First-principles data

ordered Sc₀.₁₂₅Al₀.₈₇₅N (Cm), Au_Sc, an ordered alloy | r2SCAN with HSE06 band edges (remark: such peaks were too low in GaN) | PL band maximum ħω_max for radiative capture of a CBM electron in charge state 0 2.40 eV